{"formula": "BaB4S7", "sg": "Pmn2_1", "xc": "GW (G0W0 from r²SCAN)", "theoretical band gap [eV]": 4.3}
{"formula": "Sn2As2Se5", "sg": "P-3m1", "xc": "r²SCAN+rVV10 shifted to the HSE06 gap", "refractive index at 589 nm (across c)": 4.58, "refractive index at 589 nm (along c)": 6.23}
{"formula": "TlPuO3", "sg": "Fd-3m", "xc": "r²SCAN+U", "formation energy [eV/atom]": -2.3}
{"formula": "Sc5MgZn4", "sg": "P4/mmm", "xc": "r²SCAN", "states at the Fermi level per eV per atom of its element (Sc 3d)": 1.33, "states at the Fermi level per eV per atom of its element (Zn 3d)": 0.023}
{"formula": "Sr2Pb2CuFeO6", "sg": "Pmc2_1", "xc": "r²SCAN+U", "electrons per atom (filled shells, Pb 6s)": 1.7, "band centre from the valence band top (filled shells, Pb 6s) [eV]": -7.01, "electrons per atom (filled shells, Pb 6p)": 1.3, "band centre from the valence band top (filled shells, Pb 6p) [eV]": -3.59, "electrons per atom (filled shells, Cu 3d)": 9.6, "band centre from the valence band top (filled shells, Cu 3d) [eV]": -2.12}
{"formula": "Pt7InP2", "sg": "I4/mmm", "xc": "r²SCAN", "width of hyperbolic range [eV]": 0.00, "mean interband ε2 from 800 to 2500 nm": 35}
{"formula": "YPd14Bi", "sg": "P4/mmm", "xc": "r²SCAN", "interband ε2 (0.5 eV)": 112, "interband ε2 (0.75 eV)": 70, "interband ε2 (1 eV)": 49, "interband ε2 (1.25 eV)": 36, "interband ε2 (1.5 eV)": 26, "interband ε2 (2 eV)": 18}
{"formula": "Bi3B6O14", "sg": "P1", "xc": "r²SCAN", "elastic constant (C44) [GPa]": 43.3, "elastic constant (C55) [GPa]": 53.0, "elastic constant (C66) [GPa]": 52.5, "elastic constant (C14) [GPa]": 4.2, "elastic constant (C15) [GPa]": -14.0, "elastic constant (C16) [GPa]": -14.6}
{"formula": "SrCuRuO5", "sg": "C2/c", "case": "99Ru Mössbauer spectrum", "xc": "r²SCAN", "isomer shift against Ru metal (Ru) [mm/s]": 0.25, "quadrupole coupling (Ru) [mm/s]": -0.29, "field gradient Vzz (Ru) [×10²¹ V/m²]": -3.78, "field gradient's asymmetry (Ru)": 0.72}
{"formula": "BiNbO4", "sg": "C2/c", "xc": "r²SCAN shifted to the HSE06 gap", "refractive index at 589 nm (at 49° from a)": 2.38, "refractive index at 589 nm (along b)": 2.41, "refractive index at 589 nm (at 38° from c)": 2.61}
{"formula": "ZrTi2Co", "sg": "Pnma", "xc": "r²SCAN", "wavelength (dip in reflectance) [nm]": 700, "reflectance (dip in reflectance) [%]": 55}
{"formula": "CaLaMg2In2", "sg": "P-3m1", "xc": "r²SCAN", "resistivity times mean free path along worst axis [×10⁻¹⁶ Ω m²]": 27.1}